{"formula": "β-gallium oxide", "sg": "C2/m, #12", "case": "Pt_Ga, on the Ga site with 6 O neighbours at a mean 2.00 Å, net spin 1 μB at charge 0 and 0 μB at charge -1", "xc": "DFT-HSE06", "remark": "a lower electronic state was found; such values missed their lab check", "relaxation energy in charge state 0, from the equilibrium geometry of charge state -1 [eV]": 1.53, "Huang–Rhys S of the final charge state 0 after a vertical transition at the geometry of charge state -1": 35, "effective phonon energy ħΩ in charge state 0, along the 0/-1 configuration coordinate [meV]": 39, "relaxation energy in charge state -1, from the equilibrium geometry of charge state 0 [eV]": 1.38, "Huang–Rhys S of the final charge state -1 after a vertical transition at the geometry of charge state 0": 38, "effective phonon energy ħΩ in charge state -1, along the 0/-1 configuration coordinate [meV]": 32}
{"formula": "zirconium trialuminide", "sg": "I4/mmm, #139", "case": "randomly distributed O interstitials, D023 structure, 5.8 per 100 lattice sites", "xc": "DFT-PBEsol", "shortest O–O distance [Å]": 2.57, "minimum interatomic distance r_min for O-Zr pairs [Å]": 2.14, "minimum interatomic distance r_min for O-Al pairs [Å]": 1.79, "shortest Zr–Zr distance [Å]": 3.77, "minimum interatomic distance r_min for Zr-Al pairs [Å]": 2.73, "shortest Al–Al distance [Å]": 2.62}
{"formula": "SiClF₃(a) → SiClF₂(a) + F(a) on the Si-terminated (111) face of TiSi₂, Strukturbericht C54", "xc": "harmonic transition-state theory on optB88-vdW//rev-vdW-DF2", "remark": "the same calculation in rev-vdW-DF2 missed its lab check on barriers; DFT didn't follow the whole path", "log10 k_fwd (s⁻¹) at 200 °C": 3.5, "log10 k_fwd (s⁻¹) at 300 °C": 4.9, "log10 k_fwd (s⁻¹) at 400 °C": 5.9, "lg(k_rev/s⁻¹) at 300 °C, site-normalised, unit coverages": 3.3, "log10 of the reactive sticking coefficient at 300 °C": -8.1}
{"formula": "gas-phase ion-pair formation e⁻ + Si(NMe2) → Si⁺ + NMe2⁻ + e⁻", "xc": "CCSD(T)//ωB97X-D3(BJ)", "remark": "not checked against measurements", "thermodynamic threshold (T = 0 K) [eV]": 11.55}
{"formula": "amorphous multicomponent oxide with In, Ga and Zn cations in a mole ratio of 3:1:1", "case": "In atom (bonded to 5 O; 3.66 Å from the defect) at an O vacancy holding one H (charge +1; as H on metal; the missing O was bonded to 2 In and 1 Zn; nearest metals In at 1.9 Å, In at 2.2 Å, Zn at 3.0 Å, Ga at 3.2 Å and In at 3.7 Å)", "xc": "DFT-r2SCAN", "remark": "not checked against measurements; a learned potential made the glass; includes a lasting rearrangement of the glass; without the cell's charged background, about 0.2 eV higher per unit of positive charge; with the core hole its sign may differ", "ΔE_B(In 1s, initial state) with respect to the pristine-film In average [eV]": 0.43, "In 1s BE shift (initial state only, same atom, defective minus pristine) [eV]": 0.15}
{"formula": "unsupported 2-cation-layer HfO₂ (110) slab cleaved from the tetragonal P42/nmc phase", "case": "indexed on a 3.6 × 3.6 × 5.2 Å cell, with 2 H2O taken up on each face per 26 Å² cell", "xc": "r2SCAN+rVV10", "remark": "not checked against measurements; sensitive to the arrangement of H; the k-mesh can miss a band edge", "χ (bulk CBM, two-surface average) [eV]": 0.62}
{"formula": "GaP", "sg": "P63mc", "case": "slip by 1/3[1-100] on (0001), in the glide set", "xc": "DFT-r2SCAN", "remark": "not checked against measurements", "unstable stacking fault energy γ_usf with relaxation only normal to the slip plane [mJ/m²]": 1414, "position of the unstable stacking fault as a fraction of the slip vector (normal relaxation only)": 0.5, "τ_max (relaxed only along the normal) [GPa]": 21.09, "γ-surface energy at the full slip vector, atoms relaxed only perpendicular to the slip plane [mJ/m²]": -34.7}
{"formula": "Ru (0001), bare", "case": "reaction Hf(OtBu)4 → C16H35HfO4* + H* (by C-H scission; Hf(OtBu)4 = tetrakis(tert-butoxo)hafnium) at a full inhibitor layer of butylphosphonic acid (bound by BuPO3H2 → PC4H10O3* + ½ H2; 5.7 per nm²), less one molecule per cell,, 1.57 nm² cell, gas at 10 Pa", "xc": "transition-state theory on rev-vdW-DF2//r2SCAN+rVV10", "remark": "not checked against measurements; from a constrained structure, not a true saddle; the final products' energy is unknown; the reference layer relaxed to a lower form; with estimated vibrations", "log10 of the net rate per site in s⁻¹ at 150 °C, ignoring competing reactions": -47.5, "log10 of the net rate per site in s⁻¹ at 250 °C, ignoring competing reactions": -39.5, "log10 of the net rate per site in s⁻¹ at 350 °C, ignoring competing reactions": -34.1}
{"formula": "amorphous Si₃N₄ with 4.3×10¹⁴ cm⁻² NH₂ and 4.3×10¹⁴ cm⁻² NH", "case": "reaction N-H* + MoCl5 → N-MoCl4* + HCl at a full inhibitor layer of dichlorodimethylsilane (bound by SiMe2Cl2 + H* → SiC2H6Cl* + HCl; 2.6 per nm²), 1.16 nm² cell", "xc": "HSE06-D3(BJ)//r2SCAN+rVV10", "remark": "not checked against measurements; from a constrained structure, not a true saddle; its edge-sharing tetrahedra may be unusually reactive; its electronic state is in doubt; one patch of a glass that a learned potential made; the slab has a lower form", "reaction barrier from the adsorbed state [eV]": 0.48}
{"formula": "α-cristobalite SiO₂(101) (4.9 single silanols per nm²) with adsorbed HNiPr₂", "case": "coverage 0.61 per nm², intact", "xc": "r2SCAN+rVV10", "shortest hydrogen bond donated by surface O-H groups, H···N distance [Å]": 1.58, "largest change in carbon-nitrogen bond length on adsorption [Å]": 0.020}
{"formula": "gaseous CuCl(OH2)", "case": "name: aquachlorocopper", "xc": "r2SCAN-D4//ωB97X-D3(BJ)", "remark": "not checked against measurements; the double hybrid and the other functionals disagree", "vertical ionization potential [eV]": 8.83, "adiabatic ionization energy [eV]": 8.73}
{"formula": "loss of Cl⁻ from SiCl₂(OH₂) on gas-phase electron attachment to leave neutral SiCl(OH₂)", "xc": "r2SCAN-D4//ωB97X-D3(BJ)", "remark": "not checked against measurements", "thermodynamic threshold (T = 0 K) [eV]": 0.85}